| Crystal | Case | Theory | Remark | Thermochemical threshold energy at 0 K [eV] |
|---|---|---|---|---|
| ionizing electron–Ru(NH$_{2}$)$_{3}$ collision producing Ru(NH$_{2}$)$_{2}$ + NH$_{2}$⁺ + 2e in the gas phase | - | r²SCAN-D4//ωB97X-D3(BJ) | not checked against measurements; a ground state's spin is unsure | 14.38 |
| dissociative electron attachment to gas-phase PH$_{2}$Br yielding PHBr⁻ + H | - | r²SCAN-D4//ωB97X-D3(BJ) | not checked against measurements | 1.69 |
| gas-phase dissociative electron attachment e⁻ + Rh(hfac)(C2H4)2 → Rh(hfac)(C2H4)⁻ + C2H4 | hfac: hexafluoroacetylacetonato | ωB97M-V//ωB97X-D3(BJ) | not checked against measurements | -0.15 |
| gas-phase DI channel e⁻ + RuH(PF$_{3}$)$_{4}$ → 2e⁻ + Ru(PF$_{3}$)$_{4}$⁺ + H | - | B2GP-PLYP-D3(BJ)//ωB97X-D3(BJ) | not checked against measurements | 10.40 |
| fragmentation of gaseous Mg(CF$_{3}$)$_{2}$ into Mg(CF$_{3}$) and CF$_{3}$⁻ upon electron capture | - | PBE0-D3(BJ)//ωB97X-D3(BJ) | not checked against measurements | 1.03 |
| gas-phase dissociative electron attachment e⁻ + AcOEt → CH3CHOC(O)CH3⁻ + H | parent molecule: ethyl acetate | CCSD(T)//ωB97X-D3(BJ) | not checked against measurements | 3.72 |
| gas-phase dissociative electron attachment e⁻ + Mo(MeCp)(CO) → Mo(CO)⁻ + MeCp | - | ωB97M-V//ωB97X-D3(BJ) | not checked against measurements; a ground state's spin is unsure; spin-contaminated | 3.22 |
| the gas-phase dissociative ionization e⁻ + ScFCl2 → ScCl2 + F⁺ + 2 e⁻ | - | B2GP-PLYP-D3(BJ)//ωB97X-D3(BJ) | not checked against measurements | 24.25 |
| appearance of Cl⁺ from gaseous SnCl(NH$_{2}$) under electron impact (co-products: Sn(NH$_{2}$) + 2 e⁻) | - | CCSD(T)//ωB97X-D3(BJ) | not checked against measurements | 16.97 |
| gas-phase dissociative ionization e⁻ + Ta(NtBu)(NEt2)2 → Ta(NtBu)(NEt2)⁺ (rearranged) + NEt2 + 2 e⁻ | - | PBE0-D3(BJ)//ωB97X-D3(BJ) | not checked against measurements | 9.52 |
| dissociative electron attachment to gas-phase RuI(CO)$_{4}$ yielding Ru(CO)$_{4}$⁻ + I | - | r²SCAN-D4//ωB97X-D3(BJ) | not checked against measurements | -0.14 |
| fragmentation of gaseous YCl$_{2}$(SH) into YCl$_{2}$ and SH⁻ upon electron capture | - | r²SCAN-D4//ωB97X-D3(BJ) | not checked against measurements | 1.79 |
| gas-phase dissociative electron attachment e⁻ + SiCl3(dmae) → SiCl2(dmae) + Cl⁻ | dmae: 2-dimethylaminoethoxo | B2GP-PLYP-D3(BJ)//ωB97X-D3(BJ) | not checked against measurements | 0.97 |
| dissociative electron capture by gaseous PH$_{2}$Br to give PH$_{2}$ + Br⁻ | - | PBE0-D3(BJ)//ωB97X-D3(BJ) | not checked against measurements | -0.52 |
| electron-induced dipolar dissociation of gaseous CF$_{3}$CF=CH$_{2}$ into F⁻ and CF$_{3}$CCH$_{2}$⁺ | parent molecule: 2,3,3,3-tetrafluoropropene | r²SCAN-D4//ωB97X-D3(BJ) | not checked against measurements | 11.16 |
| gas-phase dissociative ionization e⁻ + SnMeEt → SnMe⁺ + C2H5 + 2 e⁻ | - | B2GP-PLYP-D3(BJ)//ωB97X-D3(BJ) | not checked against measurements | 8.87 |